Simulation summary

## oxygen vacancy near the SiO2/Si(111) interface, d = 2.4 Å into a-SiO2 from interface 1, 2 Si nearest neighbors, E_F − E_V(Si) = 0, O2-molecule chemical potential
HISS results
remark: one site in one model; its rebonding leaves an atom further out short of a bond; not checked against measurements
formation energy of the defect with charge q = +2: 6.08 eV

## N on O's site in amorphous InGaZnO4, at an O site originally bonded to Ga at 1.92 Å, Zn at 2.00 Å, Ga at 2.11 Å, In at 2.25 Å, Fermi level at the conduction band minimum, against ½N2 and ½O2
DD-PBE0 results
remark: a learned potential made the glass; not checked against measurements, and a related check on crystals missed; one site in one model; includes a lasting rearrangement of the glass
formation energy at charge -1: 3.15 eV

## N vacancy near the interface of SiO2 on Si3N4 (model 2), z = 0.4 Å into a-SiO2 (z = 0 at interface 2), bonding neighbors: 3 Si, E_F = 0 at the a-Si3N4 VBM, N2 molecules as chemical potential reference
HISS results
remark: one site in one model; the defect moves or rebonds away from this site; not checked against measurements
formation energy of the defect with charge q = 0: 3.97 eV
formation energy of the defect with charge q = -1: 6.54 eV

## SiN(CH3)2 on the Sc/Si-terminated ScSi(010) surface (c < a < b setting)
optB88-vdW//rev-vdW-DF2 results
remark: the same calculation in rev-vdW-DF2 missed its lab check
E_form using CH4, NH3, SiH4 and H2 gases as references: 0.49 eV